Computed values

ScCo2NiB (P4/mmm) was studied in r2SCAN meta-GGA, where its nearest neighbours (Co–B) equals 1.93 Å, its nearest neighbours (Ni–B) equals 1.94 Å and its nearest neighbours (Sc–Ni) equals 2.73 Å.

Within r2SCAN meta-GGA, Zr2AuAl (Pmmm) is found to have a nearest neighbours (Au–Al) of 2.88 Å and a nearest neighbours (Zr–Zr) of 2.88 Å.

Within r2SCAN meta-GGA, La6O8Se (R-3) is found to have a nearest neighbours (La–O) of 2.36 Å and a nearest neighbours (La–Se) of 2.99 Å.

Within r²SCAN+rVV10, CmAtBr2 (C2/m) is found to have a nearest neighbours (Cm–Br) of 2.86 Å and a nearest neighbours (Cm–At) of 3.17 Å.

CsEuHgTe3 (Cmcm) was studied in r²SCAN+rVV10, where its nearest neighbours (Hg–Te) equals 2.80 Å, its nearest neighbours (Eu–Te) equals 3.18 Å and its nearest neighbours (Cs–Te) equals 3.81 Å.

Within r2SCAN meta-GGA, ScTi2AuN (P4/mmm) is found to have a nearest neighbours (Ti–N) of 2.06 Å, a nearest neighbours (Sc–N) of 2.18 Å and a nearest neighbours (Sc–Au) of 2.92 Å.

Within r2SCAN meta-GGA, Ca3Rh3Ge8 (C2/m) is found to have a nearest neighbours (Rh–Ge) of 2.45 Å and a nearest neighbours (Ca–Ge) of 2.94 Å.

CsYCuBr6 (P1) was studied in r²SCAN+rVV10, where its nearest neighbours (Cu–Br) equals 2.44 Å, its nearest neighbours (Y–Br) equals 2.68 Å and its nearest neighbours (Cs–Br) equals 3.64 Å.

Within r2SCAN meta-GGA, Zr2Au (I4/mmm) is found to have a nearest neighbours (Zr–Au) of 2.99 Å.

AgMnTiS4 (Imma) was studied in r2SCAN meta-GGA, where its nearest neighbours (Ti–S) equals 2.42 Å, its nearest neighbours (Mn–S) equals 2.44 Å and its nearest neighbours (Ag–S) equals 2.45 Å.

ZnFeVO4 (C2/m) was studied in r²SCAN+U, where its nearest neighbours (Zn–O) equals 1.96 Å, its nearest neighbours (V–O) equals 1.99 Å and its nearest neighbours (Fe–O) equals 2.01 Å.

NH4InI4 (I41/a) was studied in r²SCAN+rVV10, where its nearest neighbours (N–H) equals 1.03 Å and its nearest neighbours (In–I) equals 2.74 Å.

Ag5Pb2O6 (P-31m) was studied in r2SCAN meta-GGA, where its nearest neighbours (Ag–O) equals 2.12 Å and its nearest neighbours (Pb–O) equals 2.24 Å.

Within r2SCAN meta-GGA, Ca2Ga5Sn (Cmcm) is found to have a nearest neighbours (Ga–Ga) of 2.53 Å, a nearest neighbours (Ga–Sn) of 2.67 Å, a nearest neighbours (Ca–Ga) of 3.16 Å and a nearest neighbours (Ca–Sn) of 3.32 Å.

AgPdO3 (Cmmm) was studied in r2SCAN meta-GGA, where its nearest neighbours (Pd–O) equals 2.01 Å and its nearest neighbours (Ag–O) equals 2.03 Å.

Within r2SCAN meta-GGA, VSb(SeO3)4 (P21/c) is found to have a nearest neighbours (Se–O) of 1.66 Å, a nearest neighbours (Sb–O) of 1.97 Å and a nearest neighbours (V–O) of 1.99 Å.

Within r2SCAN meta-GGA, TlSc(SeO4)2 (C2/m) is found to have a nearest neighbours (Se–O) of 1.62 Å, a nearest neighbours (Sc–O) of 2.06 Å and a nearest neighbours (Tl–O) of 2.95 Å.

Within r2SCAN meta-GGA, Sr2YAg5S6 (C2/m) is found to have a nearest neighbours (Ag–S) of 2.38 Å, a nearest neighbours (Y–S) of 2.77 Å and a nearest neighbours (Sr–S) of 3.01 Å.

AgCrZrS4 (Cm) was studied in r2SCAN meta-GGA, where its nearest neighbours (Cr–S) equals 2.44 Å, its nearest neighbours (Zr–S) equals 2.53 Å and its nearest neighbours (Ag–S) equals 2.59 Å.

Within r2SCAN meta-GGA, Sr3ZrTi2O9 (C2/m) is found to have a nearest neighbours (Ti–O) of 1.92 Å, a nearest neighbours (Zr–O) of 2.07 Å and a nearest neighbours (Sr–O) of 2.60 Å.

SbBr5Cl6 (P-1) was studied in r²SCAN+rVV10, where its nearest neighbours (Sb–Cl) equals 2.36 Å and its nearest neighbours (Br–Br) equals 2.38 Å.

NiRuSi2 (P21) was studied in r2SCAN meta-GGA, where its nearest neighbours (Ni–Si) equals 2.35 Å and its nearest neighbours (Ru–Si) equals 2.37 Å.

Hf3Ti2In3 (P63/mcm) was studied in r2SCAN meta-GGA, where its nearest neighbours (Ti–Ti) equals 2.80 Å, its nearest neighbours (Ti–In) equals 2.88 Å and its nearest neighbours (Hf–In) equals 2.90 Å.

Within r2SCAN meta-GGA, Y8Ru3Au2 (Cmmm) is found to have a nearest neighbours (Y–Ru) of 2.92 Å and a nearest neighbours (Y–Au) of 3.04 Å.